Calculated properties

β-gallium oxide, vacancy-Mg pair (V$_\text{O}$–Mg$_\text{Ga}$), charge 0, spin 1/2, on the O site with 3 Ga at a mean 1.91 Å and the Ga site with 6 O at a mean 2.00 Å, about C1 symmetry, nucleus: Ga with 5 O at 1.91 to 1.98 Å, 3.52 Å from the atom with the most spin; HSE06 (remark: this charge is never the stable one; the isotropic part lacks core polarization); smallest-magnitude principal value of the ⁶⁹Ga hyperfine tensor: 69.1 MHz; intermediate-magnitude principal value of the ⁶⁹Ga hyperfine tensor: 69.3 MHz; gallium-69 hyperfine parameter along the principal axis of strongest coupling: 91.2 MHz
wurtzite GaN in P63mc, N on Ga's site, charge +3, spin 1/2, about Cs symmetry, nucleus: Ga with 4 N at 1.94 to 1.96 Å, 3.49 Å from the atom with the most spin; HSE06 (remark: the isotropic part lacks core polarization); smallest-magnitude principal value of the ⁶⁹Ga hyperfine tensor: -7.52 MHz; intermediate-magnitude principal value of the ⁶⁹Ga hyperfine tensor: -8.83 MHz; gallium-69 hyperfine parameter along the principal axis of strongest coupling: -9.17 MHz